Calculations on a C atom (in C9H24N3Zr; bonded to 3 H and C; one of 3 alike) of the adsorbed product of the step O-H* + Zr(NEtMe)4 → O-Zr(NEtMe)3* + HNEtMe on α-cristobalite SiO2(101) slab with single (Q3) silanols at a coverage of 4.9 nm⁻² (areal coverage of 0.61 per square nanometer) with HSE06 ΔSCF on r2SCAN+rVV10 geometries (remark: not checked against measurements; the product may have lower forms) yield a core-level C 1s binding-energy shift (relative to C bonded to 3 H and C in gaseous Zr(NEtMe)4) of -0.03 eV.
With HSE06 ΔSCF on r2SCAN+rVV10 geometries, we obtain for a C atom (bonded to 3 H and O) of intact adsorbed SiMe3(OMe) on bare Si(100), with buckled dimers (p(2×2)) (coverage 0.85 per nm²) (remark: not checked against measurements; at best metastable, as a reacted form is lower; less sure, as electrons probably drifted into a level that the hole pulls down) a core-level C 1s binding-energy shift (relative to C bonded to 3 H and O in gaseous SiMe3(OMe)) of -0.09 eV.